{"formula": "ScGeBi3Se7", "sg": "P3m1, no. 156", "case": "+3.6% [0001]/[11-20] shear strain", "xc": "r²SCAN+rVV10", "E_strain [meV atom⁻¹]": 1.744, "shearing stress [GPa]": 0.545}
{"formula": "silver zinc tin sulfide (Ag2ZnSnS4)", "sg": "I-42m, no. 121", "case": "ε_biax = +0.75% in the (110) plane", "xc": "optB88-vdW", "E_strain [meV atom⁻¹]": 0.782, "mean biaxial stress (tension positive) [GPa]": 0.711}
{"formula": "ordered In0.5Ga0.125Al0.375N", "sg": "Cm, no. 8", "case": "biaxially strained by +1% in the (001) plane, cell otherwise fixed", "xc": "PBE", "harmonic average of the effective mass of holes over crystal directions [m₀]": 0.365, "E_strain [meV atom⁻¹]": 2.656, "mean biaxial stress (tension positive) [GPa]": 3.310}
{"formula": "In2CO", "sg": "P3m1", "xc": "SevenNet-l3i5 (machine-learned potential)", "elastic constant C44 [GPa]": 41.56, "ν (Hill average)": 0.327, "polycrystalline longitudinal elastic wave velocity v_l [km s⁻¹]": 4.755, "polycrystalline transverse sound velocity [km s⁻¹]": 2.413, "elastic-constant Debye temperature T_D [K]": 314.3}